β-Ga2O3 in C2/m, manganese at the gallium position, octahedrally coordinated Ga site, +1 charge state, spin with 3 unpaired electrons, without carrier scattering, 1e20 cm⁻³ defects by HSE06 (partly with r²SCAN force constants) + T-matrix and Boltzmann transport (remark: the same calculation in r2SCAN missed its lab check on dopants that give free carriers; the defect's scattering is probably a little low; leaves out scattering by the defect's spin or reorientation; the longest shear waves are probably too slow) => mean phonon-defect scattering rate from the force-constant change alone (1 THz) 0.053 ns⁻¹
beta-Si3N4, interstitial iron, 1×10^20 uncharged defects per cm³, each with 2 unpaired electrons by PBEsol (partly with r²SCAN force constants) + T-matrix and Boltzmann transport (remark: the same calculation in r2SCAN missed its lab check; leaves out scattering by the defect's spin or reorientation; this method makes the pure crystal's conductivity far too high; rough, as an atom is too loosely held to be harmonic) => mean phonon-defect scattering rate from the force-constant change alone (2 THz) 1.4 ns⁻¹, mean phonon-defect scattering rate from the force-constant change alone (3 THz) 130 ns⁻¹, mean phonon-defect scattering rate from the force-constant change alone (4 THz) 37 ns⁻¹, mean phonon-defect scattering rate from the force-constant change alone (6 THz) 77 ns⁻¹, mean phonon-defect scattering rate from the force-constant change alone (8 THz) 170 ns⁻¹, mean phonon-defect scattering rate from the force-constant change alone (12 THz) 130 ns⁻¹
ZnInGaO4 in R3m, Li on Ga's site, ordered model, charge -2, no free-carrier scattering, 1e20 defects/cm³ by HSE06 (partly with r²SCAN force constants) + T-matrix and Boltzmann transport (remark: the same calculation in r2SCAN missed its lab check on dopants that give free carriers; the defect's scattering is probably a little low; the real, disordered material conducts heat much less well) => mean phonon-defect scattering rate from the force-constant change alone (0.5 THz) 0.038 ns⁻¹, mean phonon-defect scattering rate from the force-constant change alone (1 THz) 0.69 ns⁻¹